Mg in place of Al paired with a vacancy of N at the 180° domain wall on (11-20) in wurtzite AlN, the armchair inversion boundary, charge +2, defect at (0.333, 0.667, 0) and (-0.333, 0.333, 0) of the non-polar parent's cell, one defect per 107 Å² of wall, wall moving held flat
functional: r2SCAN+rVV10
remark: not checked against measurements; uncorrected for its images' field, which can attract the wall
highest overall climb for the wall to pass the defect (easier direction): 2.363 eV
highest overall climb for the wall to pass the defect (harder direction): 2.578 eV

α-Al2O3, nitrogen–silicon complex (N(O)–Si(Al)), charge +1, spin 1/2, about C1 symmetry, nucleus: O with 1 Si at 1.77 Å and 3 Al at 1.91 to 2.09 Å, 2.7 Å from the atom with the most spin
functional: HSE06
net p spin on the atom (in its PAW sphere): 0.013 electrons

ZrO2 in the polar orthorhombic Pca2_1 phase, film orientation (101), biaxial strain +3%, switching mode uniform, path with polar and spacer layers exchanged
functional: r2SCAN+rVV10
remark: not checked against measurements
switching barrier: 8.4 meV per formula unit
spontaneous polarization (half the charge switched along c): 41.8 μC/cm²
spontaneous polarization (normal to the film): 29.3 μC/cm²

isolated Ru atom adsorbed at the B-type ledge of Hf(0001) (triangular microfacet geometry)
functional: transition-state theory on PBEsol
remark: the same calculation in r2SCAN+rVV10 missed its lab check on barriers; the adatom is metastable, as it's lower once it enters or rearranges the surface
rate per path of descending the step by a hop (25 °C): 4e-18 s⁻¹
rate per path of descending the step by a hop (100 °C): 3.9e-12 s⁻¹
rate per path of descending the step by a hop (250 °C): 2.5e-05 s⁻¹
rate per path of descending the step by a hop (400 °C): 0.15 s⁻¹

MoBr4 adsorbed on Br-precovered (7.4 nm⁻²) Si-terminated Mo3Si(110), slab area 1.35 × 10⁻¹⁴ cm² per cell
functional: RPBE//rev-vdW-DF2
remark: the same calculation in rev-vdW-DF2 missed its lab check on clean surfaces; it may split as it lands; it binds differently on the clean surface
change in adsorption energy from the clean surface (positive if weaker): 1.99 eV

CH3NHCH2 on the Co/Si-terminated (110) surface of CoSi2
functional: r2SCAN+rVV10//rev-vdW-DF2
remark: the same calculation in rev-vdW-DF2 missed its lab check
formation energy (against CH4(g), NH3(g) and H2(g)): 0.92 eV

hfac* + H2O* → Hhfac* + OH* on Rh(100), Hhfac: hexafluoroacetylacetone (enol), hfac: hexafluoroacetylacetonate
functional: optB88-vdW//rev-vdW-DF2
remark: not checked against measurements
reaction energy (each species adsorbed separately): -0.31 eV

aqueous cleavage of the Si-O bond of Si(OSiH3)2(CH3)-OSiH3 (a cluster model of a low-k organosilicate) by water (helped by acetic acid), 3 added explicit waters, c(etchant) = 1 mol/L, along the associative path
functional: r2SCAN-D4/SMD//B3LYP-D4
remark: this method missed its lab check
Gibbs energy barrier at 25 °C (largest rise from the reactants or any minimum reached first): 84.1 kJ/mol
log10 of the Eyring rate per bond in s⁻¹ (25 °C, 1 mol/L of etchant): -1.9

(101) surface of α-cristobalite SiO2 bearing 2.4 trimethylsiloxy and 2.4 OH groups per square nanometer, C atom (in a molecule with no bond to the surface; bonded to H and 2 C; one of 5 alike) of intact adsorbed SiPh(OMe)3, θ = 0.61 nm⁻²
functional: HSE06 ΔSCF on r2SCAN+rVV10 geometries
remark: its lab check passed, but had no case like this; one of several forms of this termination
core-level C 1s binding energy (from the vacuum level of the adsorbate-free surface, calibrated to one measured line): 290.04 eV

CuCl(110) facet, reaction Cu(tfac)* → Cu vacancy + Cu(tfac)(g) (tfac = trifluoroacetylacetonate) at a top Cu atom (originally bonded to 3 Cl), periodic surface cell, 1.60 nm² in area
functional: HSE06-D3(BJ)//r2SCAN+rVV10
remark: not checked against measurements; the whole slab distorted, so it may not be the real surface
desorption energy of the etch product: 2.26 eV

amorphous ternary oxide containing gallium and zinc in a mole ratio of 1 to 5, O atom (bonded to 4 Zn; 2.92 Å from the defect) at interstitial H (charge -1; as a hydroxyl; nearest metals Zn at 2.3 Å, Zn at 2.4 Å, Zn at 2.6 Å, Ga at 2.6 Å and Zn at 2.6 Å)
functional: HSE06 on r2SCAN geometries
remark: such values missed their lab check; a learned potential made the glass; metals trap two of the electrons, and in HSE06 such forms are almost never as stable as charge +1; includes a lasting rearrangement of the glass
quadrupole coupling C_Q of ¹⁷O: -1.66 MHz

o-HfO2 (Pca21) with 6.25 cation % Y filled layer by layer into adjacent cation planes stacked along [001] and compensating vacancies at 1.56% of the O positions, mechanically free Hf30Y2O63 cell, single-domain switching by way of Pbcm, oxygen traversing the cation layers
functional: r2SCAN+rVV10
mean travel of the anions relative to the cations: 0.693 Å
effective charge of an anion over its travel: -2.03 e

decomposition of surface-bound (CH3)3CNH2 to surface-bound CH3C(CH2)(CH3)NH2 and H on Mo(110) with 2.7 coadsorbed CH2CHCH2 per nm², slab area 1.12 × 10⁻¹⁴ cm² per cell
functional: harmonic transition-state theory on rev-vdW-DF2
remark: this method missed its lab check on clean surfaces' barriers; any barrier to entering the layer is left out; may be too fast, as any rise to the separated fragments isn't counted
log10 of the reaction probability per collision from the gas (300 °C, if the layer doesn't block it): -2.0

4H-SiC, aluminum–beryllium complex (Al(Si)–Be(Si)), 4H polytype, charge 0, spin 1/2, on the hexagonal site of Si and the quasi-cubic site of Si, about Cs symmetry, nucleus: Si with 4 C at 1.87 to 1.90 Å, 1.87 Å from the atom with the most spin, mean of 2 alike, the lower in isotropic coupling's size of 2 such
functional: r2SCAN on HSE06 geometries
remark: the ground state is unsure; may be spin-contaminated
net spin on the atom (in its Voronoi cell): 0.006 electrons

Ru2Al3 (space group I4/mmm), cobalt diffusion via vacancies, substitutional on the Al site, paired with V_Al
functional: r2SCAN
remark: not checked against measurements
solute-vacancy binding energy (positive if they attract): 0.13 eV

V_O defect in the interface region of HfO2 on Ge(001), 0.4 Å into the amorphous HfO2 from interface 1, the upper (001) face of Ge against HfO2, total charge +2, reaction: H in the O vacancy + H on a nearby anion → the vacancy + H2
functional: HISS + transition-state theory with a kT/h prefactor
remark: one path at one site in one model; not checked against measurements
log10 of the zero-point-corrected forward rate per second (at 125 °C): -7.5
log10 of the zero-point-corrected forward rate per second (at 400 °C): 1.1

amorphous Ni60Nb40 with one Ni atom replaced by P, unweighted average over sites
functional: r2SCAN
remark: this method missed its lab check; a learned potential made the glass; some hops differ from the host atom's; only 2 sites gave a value; sites were chosen for an easy hop of the host's atom
activation energy of the vacancy hop relative to Ni's own (barrier difference less binding): -0.29 eV

amorphous ternary oxide containing indium and gallium in a mole ratio of 1 to 1, O atom (bonded to 2 In and 1 Ga; to 2 In and 2 Ga without the defect; 1.82 Å from the defect) at an O vacancy with one H 3.0 Å away (charge +1; as H on metal; the missing O was bonded to 2 In and 2 Ga; the metals nearest to the vacant site are In at 2.2 Å, Ga at 2.4 Å, Ga at 2.4 Å, In at 2.8 Å and Ga at 3.4 Å)
functional: r2SCAN
remark: not checked against measurements; a learned potential made the glass; without the cell's charged background, about 0.2 eV higher per unit of positive charge; with the core hole its sign may differ
initial-state O 1s binding-energy shift (relative to its element's mean in the defect-free film): 0.52 eV
initial-state O 1s binding-energy shift (relative to the same atom without the defect): -0.04 eV

pair of (001) TiN electrodes separated by amorphous HfO2 and amorphous SiO2 (stack enriched in O by 1.7 atoms/nm²), O atom (bonded to 3 Hf at 1.98 to 2.45 Å; 2.7 Å from the defect's centre; 2.6 Å into the amorphous HfO2 from the electrode's outer plane) at a Ti vacancy (in the electrode's outer plane against the amorphous HfO2) in a stack
functional: LAK ΔSCF on r2SCAN geometries
remark: atoms' shifts narrowly missed their lab check; one small model of the interface; the stack has a lower, rebuilt form
core-level O 1s binding-energy shift (relative to the same atom without the defect): -0.04 eV

vitreous GeSe, reaction Ge-Ge + NH3 → Ge-NH2 + H-Ge of one molecule with one Ge-Ge bond, single bond picked as typical, 2.6 Å, attacked Ge with Se/Ge neighbour counts 3/1, leaving Ge with Se/Ge counts 2/1, angles 94° and 103° to the bond
functional: r2SCAN+rVV10
remark: a learned potential made the glass; the attacked bond doesn't fully break
zero-point correction to the transition-state energy (relative to the free gas and the empty glass): -0.07 eV
zero-point correction to the reaction energy (from the free gas and the empty glass): -0.02 eV

amorphous Ga2O3, Ga atom (bonded to 5 O; to 4 O without the defect; 3.89 Å from the defect) at an O vacancy (charge +2; the missing O was bonded to 3 Ga; nearest metals Ga at 2.4 Å, Ga at 2.7 Å, Ga at 2.8 Å, Ga at 3.0 Å and Ga at 3.0 Å)
functional: r2SCAN
remark: such values missed their lab check; a learned potential made the glass
quadrupole coupling C_Q of ⁷¹Ga: 14.5 MHz
field-gradient asymmetry η: 0.58

rhombohedral BaTiO3, gadolinium at the barium position
functional: DD-RSH-CAM
remark: this charge state isn't settled
distance from the Gd atom to its nearest neighbour, O (charge +1): 2.34 Å
displacement of the Gd atom from the lattice site (charge +1): 0.40 Å
distance from the Gd atom to its nearest neighbour, O (charge 0): 2.35 Å
displacement of the Gd atom from the lattice site (charge 0): 0.42 Å

Zn2SnO4 (P4122) with H on 3.12% of the O sites (1.5×10²¹ cm⁻³), periodic array of neutral dopants, site beside 3 Zn and 1 Sn, at the undoped r2SCAN lattice, a competing form, moved to the site beside 2 Zn and 2 Sn, site symmetry 1
functional: r2SCAN
remark: not checked against measurements
energy relative to the preferred form with site symmetry 1: 0.39 eV
mean nearest-neighbor distance of H: 2.241 Å
shortest nearest-neighbor distance of H: 1.876 Å
longest nearest-neighbor distance of H: 2.581 Å
displacement of H from the lattice site: 0.30 Å

amorphous ternary oxide containing gallium and zinc in a mole ratio of 1 to 1, Zn atom (bonded to 5 O; 3.98 Å from the defect) at an O vacancy holding one H (charge +1; as H on metal; the missing O was bonded to 1 Ga and 3 Zn; nearest metals Zn at 1.9 Å, Zn at 1.9 Å, Ga at 2.0 Å, Zn at 2.4 Å and Zn at 3.7 Å)
functional: r2SCAN
remark: such values missed their lab check; a learned potential made the glass; the sign means little, as η is near 1
quadrupole coupling C_Q of ⁶⁷Zn: -23.2 MHz
field-gradient asymmetry η: 0.96

monoclinic HfO2 (space group P21/c), La on Hf's site next to Si on Hf's site, charge 0, spin 1/2, about C1 symmetry, nucleus: Hf with 7 O at 2.01 to 2.27 Å, 2.14 Å from the atom with the most spin
functional: r2SCAN on HSE06 geometries
remark: a lower, rearranged state exists; the isotropic part lacks core polarization
isotropic ¹⁷⁷Hf hyperfine coupling a: -18.2 MHz
axial ¹⁷⁷Hf hyperfine coupling b (A∥ = a + 2b): 0.74 MHz

bare bixbyite-type Y2O3(111), reaction Y(tfac)2* + Htfac(g) → Y(tfac)3* + H* (on O) (tfac = trifluoroacetylacetonate) at a top Y atom (originally bonded to 5 O), periodic surface cell, 1.94 nm² in area
functional: HSE06-D3(BJ)//r2SCAN+rVV10
remark: not checked against measurements; a state may be metastable
reaction energy of the ligand's uptake: -1.98 eV

zinc-blende GaP, zinc–hydrogen complex (Zn(Ga)–H(i)), charge -1, spin 1/2, about Cs symmetry, nucleus: Ga with 4 P at 2.37 to 2.58 Å, with the most spin
functional: DD-PBE0 on HSE06 geometries
remark: this charge is never the stable one; the isotropic part lacks core polarization
isotropic ⁶⁹Ga hyperfine coupling a: 1625 MHz
axial ⁶⁹Ga hyperfine coupling b (A∥ = a + 2b): 55.3 MHz

reaction HCl* → Cl* + H* on Al/Cu-terminated θ-CuAl2(101)
functional: RPBE//rev-vdW-DF2
remark: not checked against measurements
reaction energy (each species adsorbed separately): -1.42 eV

bare Ru(0001) surface, C atom (in C13H17HfO; bonded to H, 2 C and Hf, and to Ru of the surface; one of 2 alike) of reacted Hf(MeCp)2Me(OMe) (split into C13H17HfO (on Ru) and CH3 (on Ru)), θ = 0.63 nm⁻²
functional: PBEsol ΔSCF on r2SCAN+rVV10 geometries
remark: not checked against measurements; other products may be lower
core-level C 1s binding-energy shift (relative to C bonded to H, 2 C and Hf in gaseous Hf(MeCp)2Me(OMe), a mean over 4 such atoms, after adding the adsorbate-free surface's work function): -0.13 eV

InMe3 adsorbed on GaAs(100)-(2×2), ending in As dimers with one H each, coverage 0.78 per nm², reacted: split into InC2H6 (on As) and CH3 (on As), 1 In-C bond opened
functional: RPBE-D3//r2SCAN+rVV10
remark: not checked against measurements; other products may be lower
reactive adsorption energy from the gas (negative if exothermic): -1.55 eV

bixbyite In2O3(111) ALD starting surface with 3.4 bridging hydroxyls (OH) per nm², reaction O-H* + O-In(acac)2* → (O)2In(acac)* + Hacac (later ligand exchange; following O-H* + In(acac)3 → O-In(acac)2* + Hacac; the grafted In is bonded to one O and one OH of the surface), slab model with a 1.78 nm² lateral cell
functional: r2SCAN+rVV10
remark: may be largely strain
length of the new In-O bond in the product: 2.15 Å

transition state for the insertion reaction VCl4 + SiF2 → V(SiClF2)Cl3 in the gas phase, doublet pathway
functional: ωB97X-D3(BJ)
V-Cl distance (breaking bond): 2.14 Å
V-Cl Mayer bond order (breaking bond): 1.11
V-Si distance (forming bond): 3.52 Å
V-Si Mayer bond order (forming bond): 0.10
Si-Cl distance (forming bond): 3.04 Å
Si-Cl Mayer bond order (forming bond): 0.11